## beta-trisilicon tetranitride, under +3% shear between [1$\bar{1}$00] and [11$\bar{2}$0]
GGA-PBE results
hole effective mass (harmonic mean over directions): 1.043 m_e
strain energy per atom: 3.280 meV/atom
shear stress: 3.299 GPa

## Ga$_5$InN$_6$ in No. 8, (001) plane strained biaxially by -1%
GGA-PBE results
hole effective mass (harmonic mean over directions): 0.370 m_e
strain energy per atom: 2.439 meV/atom
mean in-plane stress (negative in compression): -3.048 GPa